- Ti3Mo5 in Im-3m: PBEsol formation energy from the elements -0.09 eV per atom
- FeRhO4 in I41md: HSE06 formation energy from the elements -0.95 eV per atom
- In3Al4AsSb6 in R3m: GAM (remark: doubtful: it includes the strain energy of another functional's geometry) formation energy from the elements 0.22 eV per atom
- AgInSnTe4 in I-4: LDA (remark: doubtful: it includes the strain energy of another functional's geometry) formation energy from the elements -0.12 eV per atom